DFT results

Formula  Symmetry  Method  Film k at 193 nm  Film refractive index at 193 nm
BaCa6Pd3O12  C2  r²SCAN with the gap of HSE06, with independent particles  1.20  2.18
ReOs3  P63/mmc  r²SCAN, with independent particles  3.13  1.28